compound & space group & method & remark & density [g/cm³] & observed \\
\hline
Ga3Ca5 & I4/mcm, no. 140 & DFT (r2SCAN) & - & 2.92 & - \\
ordered SrMg0.5Zn0.5Bi2 & I-4m2, no. 119 & r²SCAN+rVV10 & - & 7.53 & - \\
Na2LiB5P2O14 & P21/m & DFT (r2SCAN) & - & 2.30 & Na2LiB5P2O14 (monoclinic): density 2.309 g/cm³ (single crystal, from X-ray cell) \\
Ag6ClF5 & C2/m, no. 12 & DFT (r2SCAN) & elastically unstable & 6.98 & - \\
ordered SrPt2Sn1.5Ge0.5 & P-4m2, no. 115 & DFT (r2SCAN) & - & 10.2 & - \\
NaCrAs2O7 & C2 & r²SCAN+U & - & 4.24 & - \\
Zn4AuLa2Ge3 & P-4m2, no. 115 & DFT (r2SCAN) & - & 8.01 & - \\
AuMgSr4 & P2_1/m, no. 11 & DFT (r2SCAN) & - & 3.90 & - \\
Ag2Te3 & Fdd2, no. 43 & r²SCAN+rVV10 & - & 7.53 & - \\
AgAsOF4 & P21/c & DFT (r2SCAN) & - & 5.00 & - \\
FeLa4 & Fdd2, no. 43 & DFT (r2SCAN) & - & 5.88 & - \\
Ni7As2Te & I4/mmm & DFT (r2SCAN) & - & 8.76 & - \\
SnIn5Y6 & Immm, no. 71 & DFT (r2SCAN) & - & 6.39 & - \\
SnGaTi6 & Pm-3, no. 200 & DFT (r2SCAN) & - & 5.65 & - \\
ScCrAsO6 & P42nm & r²SCAN+U & - & 4.89 & - \\
6H-rubidium magnesium chloride & P6_3/mmc, no. 194 & r²SCAN+rVV10 & - & 2.87 & density 2.77 g/cm³ (6H, single crystal) \\
Nb4Ti3Ba8O24 & P3m1, no. 156 & DFT (r2SCAN) & - & 6.03 & - \\
U2RhSi3 & P6/mmm & DFT (r2SCAN) & - & 9.47 & - \\
Ni9Zn2O13 & C2/m, no. 12 & r²SCAN+U & - & 6.47 & - \\
NbKFr2Te4 & I-42m, no. 121 & r²SCAN+rVV10 & elastically unstable & 4.99 & - \\
Rh5PdSe8 & F-43m, no. 216 & DFT (r2SCAN) & elastically unstable & 7.49 & - \\
SnF3 & P4_2/mcm, no. 132 & DFT (r2SCAN) & - & 4.96 & - \\
GaPd6Hf & P4/mmm, no. 123 & DFT (r2SCAN) & - & 12.1 & - \\
PtNiLa2O6 & C2/m, no. 12 & r²SCAN+U & elastically unstable & 8.39 & - \\